Neutral v_Pb (next to 3 S and 3 Se) in trigonal Pb₂SnS₂Se [P3m1, #156] (24-atom cell, chemical potentials of the pure elements) was studied in RPBE (remark: doubtful: it includes the strain energy of another functional's geometry), where its energy of formation equals 1.13 eV.
Within HSE06@PBE, the (112̄0) surface of trigonal MgHgZnS₃ [P3m1, #156] (film thickness 6.0 Å) is found to have a computed Eg (direct) of 2.986 eV.